Computed values

defect chalcopyrite HgGa₂Se₄ in I4̄, -2% biaxial strain in the (110) plane by PBE+D3(BJ) => hole effective mass (harmonic mean over directions) 0.236 mₑ